Calculated properties

According to HSE, the Li_Ga–Ca_Ga pair in hexagonal gallium mononitride (charge -2, spin 1/2, about Cs symmetry, nucleus: N with 3 Ga at 1.88 to 1.89 Å and 1 Li at 2.00 Å, 3.11 Å from the atom with the most spin, mean of 2 alike) has an isotropic part of the nitrogen-14 hyperfine tensor of 2.44 MHz, an axial part b of the ¹⁴N hyperfine interaction (A∥ = a_iso + 2b) of 1.17 MHz, a ¹⁴N quadrupole coupling constant e²qQ/h of -2.15 MHz, an electric field gradient asymmetry parameter of 0.08, a ∫(ρ↑ − ρ↓) dV over the atom's Voronoi cell of 0.019 electrons and a local s-channel spin population (PAW-sphere projection) of 0.001 electrons.